Calculated properties

Task: estimate the PBEsol result for Mg5ZnSe2Te4 in P3m1.
Answer: Debye temperature from elastic constants 203.4 K

Task: estimate the HSE06 result for La2BCl in R-3m.
Answer: Debye temperature from elastic constants 251.0 K